First-principles data

[PET-MAD-S 1.6+D3(BJ) (machine-learned potential)] MgPb3I8 (P2/m), 2D sheet, 1 layer: energy of cleavage = 0.18 J m⁻²
[rVV10] mackinawite (FeS) (P4/nmm), 2D sheet, 5 layers (remark: doubtful): energy of cleavage = 0.53 J m⁻²